PBEsol ΔSCF on r2SCAN+rVV10 geometries gives an O atom (in C4H13N2O3Si; bonded to H and O; accepting an H bond from O, donating an H bond to O) of the adsorbed product of the step O-SiH(NMe2)2* + O3 → O-SiH(NMe2)(NMeCH2-OOOH)* (earlier: SiH(NMe2)3 binds at O-H and loses NMe2 as HNMe2) on silanol-terminated SiO<sub>2</sub> (α-cristobalite, (101) face) with 4.9 single ≡Si–OH sites per nm² (coverage 0.61 × 10¹⁴ cm⁻²) (remark: not checked against measurements; the product may have lower forms; less sure, as electrons probably drifted into a level that the hole pulls down) an O 1s binding energy minus that of O bonded to O in gaseous O<sub>3</sub> of -2.45 eV. ωB97M-V/SMD//B3LYP-D4 predicts that the aqueous cleavage of the Si-H bond of Si(OH)-H on an edge of a ten-atom cage cut from silicon and capped with H, as on a (100) face (a cluster model of silicon) by HF2⁻ with NH4⁺ (extra explicit H2O: 3, etchant: 1 mol/L, preassociated, pathway: direct, no adduct) (remark: this method missed its lab check) has a maximum Gibbs energy rise from the reactants or any minimum to a later transition state at 25 °C of 94.9 kJ mol⁻¹ and a lg(k/s⁻¹) per bond from Eyring theory at 25 °C and c(preassociated etchant) = 1 mol/L of -3.8.